wurtzite AlN (P6_3mc), Ge–Ca complex (Ge_Al–Ca_Al), charge +1, spin 1/2, about C1 symmetry, nucleus: Al with 4 N at 1.86 to 1.94 Å, 1.94 Å from the atom with the most spin by DD-PBE0 on HSE06 geometries → aluminum-27 nuclear quadrupole coupling eQV_zz/h 9.53 MHz, net unpaired spin inside the atomic Voronoi polyhedron -0.001 electrons
θ-Al2O3 (C2/m), N on O's site next to interstitial H, charge -1, spin 1/2, on the O site with 3 Al at a mean 1.83 Å, about Cs symmetry, nucleus: Al with 6 O at 1.82 to 2.01 Å, 4.1 Å from the atom with the most spin, mean of 2 alike by HSE06 hybrid DFT (remark: this charge is never the stable one) → aluminum-27 nuclear quadrupole coupling eQV_zz/h -4.11 MHz, quadrupolar asymmetry parameter η_Q 0.68, net unpaired spin inside the atomic Voronoi polyhedron 0.007 electrons, PAW-sphere s spin population of the atom 0.004 electrons, PAW-sphere p spin population of the atom 0.002 electrons, N_d↑ − N_d↓ in the atom's PAW sphere 0.001 electrons